At the transition-state theory on r2SCAN+rVV10 level, the reaction MoO2(acac)2 → C10H13MoO6* + H* (by C-H scission; MoO2(acac)2 = bis(acetylacetonato)dioxomolybdenum) at a full inhibitor layer of acetic acid (bound by AcOH → C2H3O* + O* + ½ H2; 3.9 per nm²) on bare Mo(110) (1.54 nm² cell, gas at 10 Pa) (remark: not checked against measurements; assumes that the H is carried off; with estimated vibrations) shows a common logarithm of the net per-site reaction rate in s⁻¹ at 150 °C, competition from other reactions ignored of -29.7, a common logarithm of the net per-site reaction rate in s⁻¹ at 250 °C, competition from other reactions ignored of -21.5 and a common logarithm of the net per-site reaction rate in s⁻¹ at 350 °C, competition from other reactions ignored of -16.0.